First-principles data

## Ra2Sn in Fm-3m, No. 225
HSE06 results
computed smallest direct gap: 0.518 eV

## KLiZnTe2 in C2/m, (100) surface, 6.0 Å film
SCAN+rVV10 results
remark: doubtful: it includes the strain energy of another functional's geometry
surface energy γ: 0.4 J/m2

## BaLaPd2P2 in P-3m1
PBEsol results
atomic volume: 22 Å³/atom

## ordered Cs0.375Na0.625Te in Cm, No. 8
PBEsol results
heat of formation: -0.7 eV per atom

## BiGaSe3 (010) in P21/m, No. 11, 15.6 Å thick film
r2SCAN results
remark: doubtful: the cells may differ in a second way, such as a distortion that only some of them made, so their differences needn't come from the stated change
ionisation energy: 5.4 eV

## SrHfPt (100) in P4/nmm, No. 129, 11.7 Å thick film
PBEsol results
vacuum work function: 3.2 eV

## Ca5As4P4 in C2/m, No. 12
PBEsol results
minimum optical phonon frequency ω_min at the Γ point (imaginary modes negative): 72.14 1/cm

## La2Pd2Sn in P4/mbm, (100) surface, 11.7 Å film
PBEsol results
surface energy γ: 1.2 J/m2

## Fe2Co3Ni4 in C2/m, No. 12, substitutional Mn impurity at the Ni site (next to 5 Co, 2 Fe and 5 Ni), 1 out of 16
HSE06 results
DOS near EF (about ±0.4 eV): 0.260 states/eV per atom
spin polarization near the Fermi level: -27.27 %
total spin magnetic moment of the cell: 62.89 μB
largest local spin magnetic moment μ_spin: 3.762 μB

## Ni2AuCuSn4 (10-10) in P-3m1, No. 164, 10.5 Å thick film
r2SCAN+rVV10 results
remark: doubtful: it includes the strain energy of another functional's geometry
surface energy γ: 1.2 J/m2

## Rh, substitutional Zn impurity, 1 out of 27
r2SCAN results
substitution energy E_sub: -0.4 eV

## TiIrGe in Pnma, No. 62
HSE06 results
atomic volume: 15 Å³/atom

## InAlSe3, substitutional As impurity at the Se site (next to 3 Al) in a sheet, 8.33% As substitution
SCAN results
remark: doubtful
vacuum work function: 6.5 eV

## Fe2Hf3Si4 in C2/m, (010) surface, 7.8 Å film
PBEsol results
surface energy γ: 2.4 J/m2

## ZnSiSbAs in I212121, No. 24
r2SCAN results
electron effective mass m*: 0.09 m₀

## Ruddlesden–Popper Sr3Ti2O7 in I4/mmm, No. 139, substitutional P impurity at the O site (site 1 of 3), 1 out of 28
r2SCAN+rVV10 results
total spin magnetic moment of the cell: 1 μB
largest local spin magnetic moment μ_spin: 0.443 μB